Calculated properties

An Ag-for-Hg substitution in cubic ordered Hg0.25Zn0.75S (space group P-43m, no. 215) (1 in every 4 substituted) was studied in DFT-HSE06, where its calculated width of the largest electronic gap close to E_F equals 2.305 eV and its calculated highest occupied to lowest unoccupied eigenvalue gap equals 0.000 eV.
monoclinic MgAg2SiTeS3 (space group Cm, no. 8) was studied in r2SCAN+D4, where its effective mass of electrons equals 0.23 m_0.